DFT results

HSE06 gives Pt5 Sn1(100) surface [No. 65] (10.0 Å thick layer) a theoretical Eg of 0.0 eV.